Simulation summary

## Cu (fcc) sigma-9 (221)[11̄0] symmetric tilt boundary containing Te, substitutional at a Cu site 0.5 Å from the GB plane, one solute per 0.77 nm²
r²SCAN results
remark: this method missed its lab check
segregation energy from a substitutional site in bulk Cu (negative if bound): -0.57 eV

## cubic SiC (F4̄3m, No. 216), vacancy-type Frank partial dislocation, b = 1/3⟨111⟩, ξ = ⟨110⟩, SF plane (111), best core geometry from the search, dipole configuration under periodic boundary conditions, core spacing 13 Å
HSE06 on r²SCAN geometries results
remark: not checked against measurements; the cell has little or no gap, so it may not be converged; a split core, whose energy depends on the cell
line energy (core, elastic and stacking fault parts, mean of the C and Si cores): 2.355 eV/Å

## dissociation of gaseous SnH(OH)₂⁺ into Sn(OH)₂ and H⁺
ωB97M-V//ωB97X-D3(BJ) results
remark: not checked against measurements
dissociation energy at 0 K: 6.72 eV

## hydroxylated monoclinic ZrO2(001), with 7.5 bridging OH per nm², etch step *Zr + *OH + HCl(g) → *Zr-Cl + H2O(g) (HCl turning OH into H2O), simulation box with 1.07 nm² in-plane area
HSE06-D3(BJ)//r²SCAN+rVV10 results
remark: not checked against measurements; a better way to the gas may need less
desorption energy of the gaseous product: 1.07 eV

## ligand dissociation Ru(CH₃C(CH)C(CH₂)CH₃)(CO)₃* → Ru(CO)₃* + CH₃C(CH)C(CH₂)CH₃* on the (101̄5) facet of Ru
rev-vdW-DF2 results
remark: this method missed its lab check
activation barrier from the adsorbed reactant: 0.45 eV

## gas-phase reaction Bi(OH) → Bi + OH
a collision-limit estimate on PBE0-D3(BJ) results
remark: not checked against measurements
log10 of an upper bound on the high-pressure rate constant in s⁻¹ (200 °C): -13.4
log10 of an upper bound on the high-pressure rate constant in s⁻¹ (300 °C): -8.5
log10 of an upper bound on the high-pressure rate constant in s⁻¹ (400 °C): -4.9

## Ge(110) with H termination away from the reaction site, reaction SiH2Cl* + H* → SiH2* + HCl(g) (elimination from an adsorbed fragment; the group's Cl leaves with the other site's H) at two bonded surface atoms (Ge-SiH2Cl and Ge-H), slab model with a 1.36 nm² lateral cell
HSE06-D3(BJ)//r²SCAN+rVV10 results
remark: not checked against measurements
reaction energy (to the separated products, at the best site found): 2.47 eV

## the gas-phase dissociation IrF2Cl → IrF2 + Cl
r²SCAN-D4//ωB97X-D3(BJ) results
remark: not checked against measurements
bond dissociation energy at 0 K: 3.05 eV

## single Ru vacancy in amorphous Ru₄₆W₂₈N₂₆, site average
RPBE on r²SCAN geometries results
remark: not checked against measurements; a learned potential made the glass; only 2 sites gave a value; sites were chosen for an easy hop of the host's atom
barrier for a neighbouring Ru atom to hop in: 0.86 eV

## amorphous InGaZnO₄, O atom (bonded to 1 In, 1 Ga and 1 Zn; 2.74 Å from the defect) at an O vacancy holding one H (charge -1; as H on metal; the missing O was bonded to 2 In and 1 Zn; nearest metals In at 2.0 Å, In at 2.1 Å, Zn at 2.4 Å, Ga at 2.8 Å and Ga at 2.9 Å)
LAK on r²SCAN geometries results
remark: such values missed their lab check; a learned potential made the glass; metals trap two of the electrons, and in HSE06 such forms are almost never as stable as charge +1
quadrupole coupling C_Q of ¹⁷O: 3.58 MHz

## the gas-phase dissociative electron attachment e⁻ + HfOBr → HfBr⁻ + O
PBE0-D3(BJ)//ωB97X-D3(BJ) results
remark: not checked against measurements
thermochemical threshold energy at 0 K: 6.88 eV

## zinc-blende AlAs, interstitial Ru
DD-RSH-CAM results
remark: a lower state may be missing; this method missed its lab check
highest stable charge: 2 e
lowest stable charge: 0.00 e

## NiAl (Pm-3m), free-standing 0.42 nm diameter [111] nanowire, 6 atoms per repeat, as Al3Ni3
r²SCAN results
share of the bulk's bonds lost in the ideal cut (bonds of up to 2.97 Å): 57 %
share of undercoordinated atoms in the ideal cut: 100 %

## substrate-free Hf₀.₅Zr₀.₅O₂ film 8 cation layers thick, cut parallel to the (110) plane of the monoclinic P21/c crystal, alternating planes of hafnium and zirconium, subjected to a biaxial strain of -3%, pristine surfaces
one-shot HSE06 on r²SCAN+rVV10 orbitals and geometries results
remark: not checked against measurements; the k-mesh can miss a band edge
electron affinity (from the bulk band edge, face with the higher vacuum level): 1.19 eV
electron affinity (from the bulk band edge, face with the lower vacuum level): 1.13 eV

## cubic Mo (Im3̄m, No. 229), ruthenium as a solute on the (110) face, surface: vicinal (5 4 1̄), unreconstructed, step direction: [11̄1], terrace width: 11.5 Å, line density: 1 Ru per 8.1 Å of step, site: step edge, substituting Mo
RPBE on rescaled PBEsol geometries results
magnetic moment of Ru: 0.0 μB

## CH₂CHC on the N/Ti-terminated (100) surface of TiN
r²SCAN+rVV10//rev-vdW-DF2 results
remark: the same calculation in rev-vdW-DF2 missed its lab check
formation energy (against CH4(g) and H2(g)): 4.70 eV